GGA-PBEsol predicts that Ni1 Pt3 Si8 [Pm-3m, cubic] (+2.4% isotropic strain within the (110) plane) (remark: doubtful) has a strain energy per atom of 6.864 meV/atom.
r2SCAN meta-GGA gives Fe1 Mn3 Ti4 [P4/mmm, tetragonal] (+1% isotropic strain within the (100) plane) a cell volume per atom of 13 Å^3/atom.
GGA-PBEsol gives Ti1 V4 W1 [F-43m, cubic] a cell volume per atom of 14 Å^3/atom.
TM predicts that ordered In0.6Al0.4P0.6Sb0.4 [Imm2, orthorhombic] has a formation energy of -0.1 eV per atom.